- Sc2C (space group R-3m), (10-17) surface: DFT (r2SCAN) work function 3.14 eV
- RhCoTi2(1 1 4) slab (space group P4/mmm): DFT (r2SCAN) work function 3.68 eV
- IrZrHf(1 2 0) slab (space group Fmmm): DFT (r2SCAN) work function 3.77 eV
- Dy2AsSe(0 0 1) slab (space group Pmmn): r²SCAN+rVV10 work function 2.69 eV
- OsLuTm(1 0 0) slab (space group Pnma): DFT (r2SCAN) work function 3.06 eV
- GaNb4B(2 1 1) slab (space group P4/mcc): DFT (r2SCAN) work function 4.31 eV
- SnWTa2(1 1 0) slab (space group P42/mmc): DFT (r2SCAN) work function 4.46 eV
- Al2RhFe4(11-20) slab (space group R-3m): DFT (r2SCAN) work function 4.71 eV
- ZrHf2As(0 1 1) slab (space group Cmcm): DFT (r2SCAN) work function 4.15 eV
- Nb2Si (space group I4/mcm), (211) surface: DFT (r2SCAN) work function 4.27 eV
- Al4PdTb2Ge2(1 1 4) slab (space group I4/mmm): DFT (r2SCAN) work function 4.26 eV
- La3Si(2 0 1) slab (space group P42/n): DFT (PBEsol) work function 2.79 eV